Simulation summary

- K2Na3P3O10 (No. 15): r2SCAN rms displacement along one axis at 298 K (K) 0.137 Å, rms displacement along one axis at 298 K (Na) 0.128 Å, rms displacement along one axis at 298 K (P) 0.093 Å, rms displacement along one axis at 298 K (O) 0.120 Å
- Ag2In2GeS6 (No. 9): r2SCAN rms displacement along one axis at 298 K (Ag) 0.183 Å, rms displacement along one axis at 298 K (In) 0.122 Å, rms displacement along one axis at 298 K (Ge) 0.102 Å, rms displacement along one axis at 298 K (S) 0.125 Å
- YTaO4 (No. 14): r2SCAN rms displacement along one axis at 298 K (Y) 0.073 Å, rms displacement along one axis at 298 K (Ta) 0.060 Å, rms displacement along one axis at 298 K (O) 0.081 Å
- MgMn5Se6 (No. 12): r2SCAN rms displacement along one axis at 298 K (Mg) 0.109 Å, rms displacement along one axis at 298 K (Mn) 0.113 Å, rms displacement along one axis at 298 K (Se) 0.092 Å
- In2VO5 (No. 33): r2SCAN+U rms displacement along one axis at 298 K (In) 0.069 Å, rms displacement along one axis at 298 K (V) 0.061 Å, rms displacement along one axis at 298 K (O) 0.079 Å
- BaSr5S6 (C2/m): r2SCAN+rVV10 rms displacement along one axis at 298 K (Ba) 0.091 Å, rms displacement along one axis at 298 K (Sr) 0.093 Å, rms displacement along one axis at 298 K (S) 0.095 Å
- BaTe2 (No. 140): r2SCAN+rVV10 rms displacement along one axis at 298 K (Ba) 0.120 Å, rms displacement along one axis at 298 K (Te) 0.129 Å
- MgMn2(BO3)2 (R-3): r2SCAN+U rms displacement along one axis at 298 K (Mg) 0.075 Å, rms displacement along one axis at 298 K (Mn) 0.085 Å, rms displacement along one axis at 298 K (B) 0.074 Å, rms displacement along one axis at 298 K (O) 0.084 Å
- β-Mn3Al9Si: r2SCAN rms displacement along one axis at 298 K (Mn) 0.061 Å, rms displacement along one axis at 298 K (Al) 0.078 Å, rms displacement along one axis at 298 K (Si) 0.069 Å
- Ag2InAlTe4 (No. 82): r2SCAN+rVV10 rms displacement along one axis at 298 K (Ag) 0.178 Å, rms displacement along one axis at 298 K (In) 0.132 Å, rms displacement along one axis at 298 K (Al) 0.123 Å, rms displacement along one axis at 298 K (Te) 0.130 Å
- SrMgSe2 (No. 166): r2SCAN+rVV10 rms displacement along one axis at 298 K (Sr) 0.095 Å, rms displacement along one axis at 298 K (Mg) 0.115 Å, rms displacement along one axis at 298 K (Se) 0.092 Å
- CsRbCa2Bi2 (No. 99): r2SCAN+rVV10 rms displacement along one axis at 298 K (Cs) 0.175 Å, rms displacement along one axis at 298 K (Rb) 0.199 Å, rms displacement along one axis at 298 K (Ca) 0.131 Å, rms displacement along one axis at 298 K (Bi) 0.131 Å